DFT results

r2SCAN+rVV10 with HSE06 band edges run on tetragonal Pt2Si(100)/hexagonal Si3N4(10-10) stack (remark: this method failed a lab check: a barrier's change between two metals on one substrate) finished: electron Schottky barrier = 4.52 eV, hole Schottky barrier = 1.27 eV
r2SCAN with HSE06 band edges run on interface between TiSi2 and AlGaSb2(110) (remark: this method failed a lab check: a barrier's change between two contacts on one III–V crystal; this method failed a lab check: a barrier's change between two nitrides or other such compounds on Si or Ge) finished: electron Schottky barrier = 0.435 eV, hole Schottky barrier = 0.413 eV
r2SCAN+rVV10 with HSE06 band edges run on Pm-3m NbRh3(110) on Fm-3m CaS(100), fit 2 (remark: this method failed a lab check: a barrier's change between two metals on one substrate) finished: electron Schottky barrier = 0.603 eV, hole Schottky barrier = 2.79 eV
r2SCAN with HSE06 band edges run on interface between V and Ga2AsP(110) (remark: this method failed a lab check: a barrier's change between two contacts on one III–V crystal; this method failed a lab check: a barrier's change between two nitrides or other such compounds on Si or Ge) finished: electron Schottky barrier = 1.03 eV, hole Schottky barrier = 0.775 eV
r2SCAN+rVV10 with HSE06 band edges run on cubic ThN(110)/hexagonal GaN(11-20) stack, lattice match 3 (remark: this method failed a lab check: a barrier's change between two metals on one substrate) finished: electron Schottky barrier = 0.837 eV, hole Schottky barrier = 2.36 eV
r2SCAN+rVV10 with HSE06 band edges run on tetragonal TiAl3(001)/monoclinic ZrMo2O8(001) stack (remark: this method failed a lab check: a barrier's change between two metals on one substrate) finished: electron Schottky barrier = 0.364 eV, hole Schottky barrier = 3.97 eV
r2SCAN+rVV10 with HSE06 band edges run on Cu(001) on Nb2O5(100) finished: electron Schottky barrier = 0.373 eV
r2SCAN+rVV10 with HSE06 band edges run on VN(100) contact to MoSSe monolayer (S side down) (remark: this method failed a lab check: a barrier's change between two contacts, against spectra) finished: electron Schottky barrier = 0.192 eV, hole Schottky barrier = 1.76 eV
r2SCAN+rVV10 with HSE06 band edges run on hexagonal Be(0001)/orthorhombic Mg2SiO4(100) stack, lattice match 2 (remark: this method failed a lab check: a barrier's change between two metals on one substrate) finished: electron Schottky barrier = 3.30 eV, hole Schottky barrier = 3.48 eV
r2SCAN+rVV10 with HSE06 band edges run on orthorhombic LaRh(010)/cubic Cs2ZrCl6(110) stack (remark: this method failed a lab check: a barrier's change between two metals on one substrate) finished: electron Schottky barrier = 0.396 eV, hole Schottky barrier = 4.53 eV
r2SCAN+rVV10 with HSE06 band edges run on hexagonal MnSb(10-10)/cubic CuI(110) stack (remark: this method failed a lab check: a barrier's change between two metals on one substrate) finished: electron Schottky barrier = 1.64 eV, hole Schottky barrier = 0.920 eV
r2SCAN+rVV10 with HSE06 band edges run on Fm-3m HfN(100) on P-4m2 AlInP2(112) [zincblende (110)] (remark: this method failed a lab check: a barrier's change between two metals on one substrate) finished: electron Schottky barrier = 1.38 eV, hole Schottky barrier = 0.804 eV
r2SCAN+rVV10 with HSE06 band edges run on cubic Ag(111)/cubic PbF2(111) stack, lattice match 3 (remark: this method failed a lab check: a barrier's change between two metals on one substrate) finished: electron Schottky barrier = 2.00 eV, hole Schottky barrier = 3.42 eV
r2SCAN+rVV10 with HSE06 band edges run on Cd(0001) contact to Sb2Te3 monolayer (remark: this method failed a lab check: a barrier's change between two contacts, against spectra) finished: electron Schottky barrier = -0.308 eV, hole Schottky barrier = 1.04 eV
r2SCAN+rVV10 with HSE06 band edges run on TaN(10-11) [P-6m2]/hexagonal Si3N4(10-10) stack (remark: this method failed a lab check: a barrier's change between two metals on one substrate) finished: electron Schottky barrier = 1.97 eV, hole Schottky barrier = 3.83 eV
r2SCAN+rVV10 with HSE06 band edges run on hexagonal Tc(0001)/tetragonal ZnF2(101) stack (remark: this method failed a lab check: a barrier's change between two metals on one substrate) finished: electron Schottky barrier = 1.79 eV, hole Schottky barrier = 4.36 eV